Computed values

We ran r²SCAN+U on FeSiF6 (P-1, #2) (remark: the magnetic order is undecided) and found that its net moment is 0.00 μB per atom. When perovskite Ti$_3$AlC is calculated with PBE, the net moment is 0.00 μB per atom.